At the r2SCAN+rVV10 shifted to the HSE06 gap level, C₁₄H₁₂F₁₂I₂N₂ (space group P1̄, #2) shows a photon energy hν at the 1 per micron onset of direct absorption of 5.15 eV, a calculated absorption threshold measured from the band-gap energy of 0.03 eV, a photon energy hν at the 10 per micron onset of direct absorption of 6.39 eV, a direct absorption coefficient at 589 nm of 0.00 per μm and a theoretical maximum power conversion efficiency of a 0.5 μm thick solar cell from direct absorption of 0.0 %.
At the r2SCAN+rVV10 shifted to the HSE06 gap level, the rubidium thallium calcium chloride Rb₂TlCaCl₅ (space group P4/mmm, #123) shows a photon energy hν at the 1 per micron onset of direct absorption of 4.54 eV, a calculated absorption threshold measured from the band-gap energy of 0.01 eV, a photon energy hν at the 10 per micron onset of direct absorption of 5.16 eV, a direct absorption coefficient at 589 nm of 0.00 per μm and a theoretical maximum power conversion efficiency of a 0.5 μm thick solar cell from direct absorption of 0.0 %.